First-principles data

Compound  Symmetry  System  Theory  Result
copper monochloride (CuCl)  I-4  -  r²SCAN+rVV10  field gradient Vzz at Cu 5.42 10²¹ V/m²; asymmetry η of the gradient at Cu 0.20; quadrupole resonance frequency of ⁶³Cu 14.50 MHz; quadrupole coupling of ⁶³Cu 28.81 MHz
Cu3TiTe4  P-43m  element: Cu  r²SCAN+rVV10  field gradient Vzz at Cu -1.15 10²¹ V/m²; asymmetry η of the gradient at Cu 0.00; quadrupole coupling of ⁶³Cu 6.12 MHz; quadrupole resonance frequency of ⁶³Cu 3.06 MHz
Cs2CuP  Cmcm  element: Cu  r2SCAN  field gradient Vzz at Cu -10.76 10²¹ V/m²; asymmetry η of the gradient at Cu 0.16; quadrupole coupling of ⁶³Cu 57.25 MHz; quadrupole resonance frequency of ⁶³Cu 28.75 MHz
BaCuP  P63/mmc  -  r²SCAN+rVV10  field gradient Vzz at Cu 12.58 10²¹ V/m²; asymmetry η of the gradient at Cu 0.00; quadrupole resonance frequency of ⁶³Cu 33.46 MHz; quadrupole coupling of ⁶³Cu 66.92 MHz